Calculated properties

Formula & Case & Theory & Remark & Result \\
\hline
substrate-free HfO$_{2}$ film with a thickness of 5 cation layers, cut parallel to the (111) plane of the polar Pca21 crystal & polar axis c, with 1 × (O replaced by 2 F) on each face per 45 Å² cell & r2SCAN+rVV10 & not checked against measurements; includes the effect of the field from its faces' net charge & surface excess energy per unit area, averaged over the top and bottom surfaces and referenced to the crystal and free HF and H$_{2}$O at 0 K 0.870 J/m2; energy measured from bulk monoclinic (P21/c) and reservoirs of free HF and H$_{2}$O at 0 K 288.7 meV per cation; formation energy of the F-substituted slab from the clean slab and HF with loss of H$_{2}$O, per O replaced by 2 F (negative if favourable) -2.503 eV \\
a free-standing (001) film of 8 cation layers cut from tetragonal (P42/nmc) ZrO2 & indexed on a 3.6 × 3.6 × 5.2 Å cell, in-plane lattice relaxed, with areas as cut, bare & PBEsol on r2SCAN+rVV10 geometries & not checked against measurements; the film left that phase as it relaxed, and what it became depends on the search & slab energy in excess of the bulk crystal divided by the total area of both surfaces 0.971 J/m2; ΔE vs. bulk monoclinic (P21/c) 274.4 meV per cation; abs. face-to-face vacuum-level offset 0.00 eV \\
substrate-free Hf$_{0.5}$Zr$_{0.5}$O$_{2}$ film with a thickness of 8 cation layers, cut parallel to the (011) plane of the polar Pca21 crystal & polar axis c, Hf and Zr in alternate planes, with 3 × (O replaced by 2 F) on each face per 37 Å² cell & PBEsol on r2SCAN+rVV10 geometries & not checked against measurements; includes the effect of the field from its faces' net charge & surface excess energy per unit area, averaged over the top and bottom surfaces and referenced to the crystal and free HF and H$_{2}$O at 0 K -0.651 J/m2; energy measured from bulk monoclinic (P21/c) and reservoirs of free HF and H$_{2}$O at 0 K -135.1 meV per cation \\